HBr/α-cristobalite SiO$_2$(101) with 4.9 NH$_2$ nm⁻², coverage 0.61 per nm², reacted: split into Br (unbound) and H (on N), 1 Br-H bond opened by ωB97M-V//r²SCAN+rVV10 (remark: not checked against measurements; the surface is metastable, as it has a lower form; other products may be lower) → ΔE$_{ads}$, reactive, from the gas phase (exothermic < 0) -0.83 eV
otherwise bare GaP(110) surface, reaction AsH2C(CH3)3(g) + CH3* → AsHC(CH3)3* + CH4(g) (exchange with a surface group; the molecule's H atom bonds to the surface group's C atom, and the rest of the molecule stays on the surface) at a surface Ga atom, adsorbate on an adjacent P: H, cell area: 1.25 nm² by HSE06-D3(BJ)//r²SCAN+rVV10 (remark: not checked against measurements) → forward barrier from the adsorbed state 1.75 eV, transition-state energy relative to the separated reactants 0.48 eV, backward activation energy from the adsorbed product complex 1.55 eV
clean (11$\bar{2}$0) surface of the 4H polytype of SiC, surface C atom (bonded to 3 Si, and to Si of the adsorbate; 0.1 Å above the adsorbate-free surface's top heavy atom) beside reacted SiMe3Cl (split into C2H6ClSi (on C and Si) and CH3 (on Si)), areal coverage of 0.93 per square nanometer by r²SCAN on r²SCAN+rVV10 geometries (remark: other products may be lower) → atoms-in-molecules (AIM) charge on C in the ground state -2.72 e, atoms-in-molecules (AIM) charge on C with the core vacancy present and its charge counted -2.37 e
monoclinic HfO$_2$, Ba$_{\mathrm{Hf}}$–F$_{\mathrm{i}}$, charge 0, spin 1/2, about C1 symmetry, nucleus: Hf with 7 O at 2.05 to 2.26 Å, 2.23 Å from the atom with the most spin by PBEsol on HSE06 geometries (remark: a lower, rearranged state exists; the isotropic part lacks core polarization) → A$_{iso}$(¹⁷⁷Hf) -9.64 MHz, ¹⁷⁷Hf anisotropic hyperfine parameter b (A∥ = a + 2b) -0.35 MHz
Co (P6$_3$/mmc, No. 194), randomly distributed N interstitials, 12.0 per 100 host sites, ferromagnetic initial configuration, static lattice, directionally averaged by r²SCAN + Kubo-Greenwood on PBEsol geometries (remark: not checked against measurements; functionals differ widely on it; this functional tends to overestimate metals' moments) → spin-up residual resistivity (spin parallel to the initial moments) 230 μΩ·cm, single-spin-channel residual resistivity ρ$_0$ (spin antiparallel to the initial magnetisation) 170 μΩ·cm
CdSe (cadmium selenide) (F$\bar{4}$3m, No. 216), under uniaxial tension along [111], all other stress components relaxed by DFT (r2SCAN) (remark: on a k-mesh that may miss the band edges) → theoretical energy gap E$_g$ at tensile strain ε = 20% 0.67 eV
2D Pb$_2$STe (SnS prototype), top Pb+S, bottom Pb+Te, geometry optimization started from a polar phase by DFT (r2SCAN) (remark: not checked against measurements) → armchair lattice parameter a$_{ac}$ 4.645 angstrom, zigzag lattice constant 4.418 angstrom, out-of-plane distance Δz between the two surface atomic planes 2.97 angstrom, metal off-centring along the armchair axis 0.312 angstrom, in-plane 2D electric polarization 193 pC/m, electrostatic potential jump across the slab, top minus bottom vacuum 0.237 V
rutile GeO$_2$(110) covered by 5.6 terminal F and 5.6 bridging F atoms per nm², etch step *GeF2 + *O + HF(g) + H2O(g) → *GeF2-F + *O-H + H2O(g) (HF splitting its H-F bond over GeF2 and O, with H2O as the proton's relay), before the step the site Ge has bonds of 1.84, 1.84, 1.86 and 1.86 (to O) and 1.92 and 1.92 Å (to F), 1.07 nm² slab cell by rev-vdW-DF2//r²SCAN+rVV10 (remark: not checked against measurements; other bonds change too; sensitive to the slab's thickness) → reaction energy ΔE$_r$ (free reactants → free products) 1.54 eV
Si(110), with one H on each top Si atom, etch step (*Si)(*SiH)SiF2 + F2(g) → (*Si)SiF3 + *SiHF (F2 breaking the Si-Si chain bond; once the site has reacted with 1 HF), 1.25 nm² cell by r²SCAN+rVV10 (remark: the molecule's second half may instead land elsewhere or escape) → change in outward dipole moment per cell from the initial surface to the adsorbed products -0.08 e Å
the gas-phase oxidative addition CoCl2 + N2H4 → Co(NH2)2Cl2 by r²SCAN-D4//ωB97X-D3(BJ) (remark: the same calculation in ωB97M-V missed its lab check on transition metals' reaction enthalpies; a ground state's spin is unsure) → enthalpy change from reactants to products at 298 K -48.2 kJ/mol
otherwise H-covered Ge(001) with a (2×1) reconstruction, reaction Ge2H6(g) → GeH3* + GeH3* (dissociative adsorption; GeH3 goes to the Ge atom and GeH3 to the P atom) at the two atoms of one dimer (bare Ge and bare P), 2.56 nm² supercell by HSE06-D3(BJ)//r²SCAN+rVV10 (remark: r2SCAN+rVV10 missed its lab check on barriers) → E$_a$ (relative to the adsorbed state) 0.71 eV, transition-state energy relative to the separated reactants 0.19 eV, activation energy of the reverse reaction 1.03 eV, max(E$_j$ − E$_i$) over all states i and later states j of the reaction path 0.71 eV
the aqueous oxidation of the Si-Si bond of SiH-Si at a corner of a ten-atom cage cut from silicon and capped with H, as on a (111) face (a cluster model of silicon) by ClO⁻, 3 further explicit waters, etchant at 1 mol/L, multistep oxidation by ωB97M-V/SMD//B3LYP-D4 (remark: this method missed its lab check) → relative Gibbs energy of the pre-reactive complex (25 °C, separated reactants as zero) 28.4 kJ/mol, activation free energy from the separated reactants to the first transition state (Si–O bond formation) at 25 °C 45.0 kJ/mol, ΔG of the pre-cleavage intermediate measured from the separated reactants at 25 °C 39.1 kJ/mol, Gibbs energy of the second transition state relative to the separated reactants (Si-O forms, Si-Si breaks and O-Cl breaks, 25 °C) 61.1 kJ/mol, free energy of the product complex with respect to the isolated reactants at 25 °C -412.3 kJ/mol
wurtzite AlN, point defect Sn$_{\mathrm{Al}}$, charge 0, spin 1/2, about Cs symmetry, nucleus: Al with 4 N at 1.89 to 1.90 Å, 5.24 Å from the atom with the most spin, mean of 2 alike by r²SCAN on HSE06 geometries (remark: this charge is never the stable one) → ²⁷Al nuclear quadrupole coupling constant (NQCC) 1.67 MHz, integrated spin magnetization in the atom's Voronoi volume 0.003 electrons
amorphous Ga-Zn-O with Ga:Zn = 1:5, O atom (bonded to 5 Zn at 1.99 to 2.34 Å), no defects, quench #5 by r²SCAN with semicore states (remark: such values missed their lab check; a learned potential made the glass) → ¹⁷O QCC (C_Q) -1.15 MHz
Cu (Fm$\bar{3}$m, No. 225), random distribution of Nb on the Cu sublattice, concentration of 12.0 per 100 host sites by DFT-PBEsol → shortest Nb–Nb distance 2.52 angstrom, minimum interatomic distance r$_{min}$ for Nb-Cu pairs 2.54 angstrom, shortest Cu–Cu distance 2.40 angstrom
O-substituted monolayer MoS$_2$ (2.9 O per nm² on S sites), recoil ejection of Mo from the surface, out-of-plane outward kick to Mo, surface bonds 4 Mo-S and 2 Mo-O, 1.66 Å below the highest atom, 1.40 nm² cell, T 0 K by r²SCAN molecular dynamics (remark: not checked against measurements; it probably has to squeeze past another atom; from the kinematics of one elastic head-on hit from behind, so not a sputtering threshold) → binary-collision lower limit on the He ion energy needed for the threshold recoil 125 eV, binary-collision lower limit on the Ne ion energy needed for the threshold recoil 33.6 eV, binary-collision lower limit on the Ar ion energy needed for the threshold recoil 23.2 eV, binary-collision lower limit on the Kr ion energy needed for the threshold recoil 19.4 eV, binary-collision lower limit on the Xe ion energy needed for the threshold recoil 19.8 eV, knock-on threshold (incident electron energy) 549 keV
W_Ti in TiSi(210) (Si/Ti-terminated, site depth 0.8 Å), lattice constants b < c < a by rev-vdW-DF2 (remark: this method missed its lab check on pure metals) → substitutional formation energy E$_{form}$ (W supplied by solid tungsten, Ti removed to solid titanium) 1.17 eV, energy of segregation from the corresponding site 5.1 Å deep to this site (negative if favorable) -0.21 eV
MoP (molybdenum phosphide) (P$\bar{6}$m2, No. 187), self-supporting film (orientation (11$\bar{2}$0), thickness 1.13 nm), 7 atomic planes, ordered array of 5.6 Cl adatoms per nm² on the upper surface by DFT (r2SCAN) (remark: magnetic here, unlike the bulk, perhaps spuriously) → relaxed interlayer spacing d_1,2 (layers numbered from the top) 1.621 angstrom, relaxed interlayer spacing d_2,3 (layers numbered from the top) 1.591 angstrom, relaxed interlayer spacing d_3,4 (layers numbered from the top) 1.629 angstrom
reaction Ni(CH2CHCH)(Cp)* → Ni(Cp)* + CH2CHCH* on Al-terminated NiAl(100) by rev-vdW-DF2 (remark: an earlier saddle may be higher) → length of the breaking Ni-C bond in the transition state 2.61 angstrom, ν‡ (magnitude of the imaginary frequency, fixed slab) 208 cm^-1, Bader charge on the adsorbate in the transition state (net) -4.33 e, ZPE difference between transition state and initial state -0.07 eV
CH$_3$CH(CH$_3$)OH coadsorbed with EtCp on Rh(111) (EtCp preadsorbed at 1.9 nm⁻²), supercell area of 1.57 nm² by rev-vdW-DF2 (remark: this method missed its lab check on clean surfaces) → adsorbate binding energy (negative = attractive) -0.68 eV
stibnite (Sb$_2$S$_3$), point defect Mo$_{\mathrm{Sb}}$, at the 4c position, 5 × S at ⟨d⟩ = 2.70 Å, Δμ = 0 for every species exchanged, relative to its elemental phase by hybrid DFT (HSE06) (remark: a hybrid suits this metal reservoir poorly; not checked against measurements) → formation energy with the Fermi level at midgap -0.48 eV, most stable charge state with the Fermi level at midgap 0.00 e, defect formation energy of the +3 charge state for E$_F$ at the valence band edge -1.99 eV, defect formation energy of the +2 charge state for E$_F$ at the valence band edge -1.66 eV, defect formation energy of the +1 charge state for E$_F$ at the valence band edge -1.13 eV, defect formation energy of the 0 charge state for E$_F$ at the valence band edge -0.48 eV
bare bixbyite In2O3(111), C atom (bonded to 3 H and N; 4.9 Å above the adsorbate-free surface's top heavy atom; one of 2 alike) of intact adsorbed Hf(NEtMe)4, coverage 0.56 per nm² by r²SCAN ΔSCF on r²SCAN+rVV10 geometries (remark: not checked against measurements) → core-level C 1s binding-energy shift relative to C bonded to 3 H and N in gaseous Hf(NEtMe)4, a mean over 4 such atoms -0.17 eV, initial-state effect on the C 1s CLBE shift, referenced to C bonded to 3 H and N in Hf(NEtMe)4 vapor, mean over 4 such atoms 0.59 eV, final-state (screening) contribution to the C 1s core-level shift relative to C bonded to 3 H and N in gaseous Hf(NEtMe)4, a mean over 4 such atoms -0.76 eV
α-Al$_2$O$_3$ (R$\bar{3}$c, No. 167), C$_{\mathrm{Al}}$–Ga$_{\mathrm{Al}}$, 0 charge state, S = 1/2, symmetry close to C1 by PBEsol on HSE06 geometries (remark: this charge is never the stable one) → integrated spin density summed over all Al sites 0.06 electrons, integrated spin density summed over all C sites 0.61 electrons, integrated spin density summed over all Ga sites 0.01 electrons, integrated spin density summed over all O sites 0.32 electrons
c-CH$_2$CH$_2$CH$_2$CH$_2$CH$_2$CH$_2$ on RuAl(110) with mixed Al/Ru termination by r²SCAN+rVV10//rev-vdW-DF2 (remark: the same calculation in rev-vdW-DF2 missed its lab check; the slab's lower magnetic state isn't used) → adsorbate binding energy (negative = attractive) -0.84 eV, reaction energy of formation from gaseous CH$_4$ and gaseous H$_2$ 3.50 eV